DFT-r2SCAN gives a neutral O vacancy (next to 1 Ni and 2 Pt) in a sheet of Pt3NiO8 (36-atom cell) an ionization potential of 7.45 eV. DFT-r2SCAN predicts that Zr3Ga5 [Cmcm] has a lattice constant a of 8.872 Å, a lattice constant b of 7.105 Å, a lattice constant c of 9.002 Å, a density of 7.283 g/cm³, a mean distance to the nearest neighbour of 2.662 Å and a shortest distance between two atoms of 2.579 Å. PBEsol+DMFT predicts that the Pt_Mn defect in MnAl [Pm-3m, #221] (doped with 12.5% platinum) has a largest lasting moment of a d shell in the paramagnet of 2.653 μB and a largest instantaneous moment of a d shell of 3.008 μB. DFT-r2SCAN gives Mg4La3 [I4/mmm, #139] a lattice constant a of 3.479 Å, a lattice constant c of 33.86 Å, a density of 4.163 g/cm³, a mean distance to the nearest neighbour of 3.275 Å and a shortest distance between two atoms of 3.122 Å. DFT-r2SCAN gives Ti5N [C2/c, #15] a mean distance from N to its 6 nearest neighbours of 2.063 Å. DFT-PBEsol predicts that InGa2B2Sb5 [R3m, #160] has a formation energy of 0.29 eV/atom. DFT-r2SCAN predicts that Ga5AlPNAs4 [Cm, #8] has a density of 4.948 g/cm³, a mean distance to the nearest neighbour of 2.270 Å, a lattice constant a of 16.63 Å, a lattice constant b of 3.858 Å, a lattice constant c of 7.741 Å and a β of the conventional cell of 103.3 °. PBEsol+DMFT gives CrRh7 [Fm-3m, #225] a largest lasting moment of a d shell in the paramagnet of 2.528 μB and a largest instantaneous moment of a d shell of 3.120 μB. HISS gives Hf4Zr4C4N [C2/m, #12] a computed band gap of 0.00 eV. DFT-r2SCAN predicts that the Na_Mg defect (site 2 of 2) in MgBiO3 [R3, #146] (1 of 8 replaced) has a net spin moment of the cell of 1 μB and a largest spin moment on one atom of 0.179 μB. DFT (LDA) gives a (100)-oriented Ru2Co3 surface [C2/m, #12] (thickness t = 7.2 Å) a work function of 5.11 eV. rVV10 gives a nanosheet of CaSb2O4 [C2/m, #12] (2 ML) an ionization potential of 5.17 eV.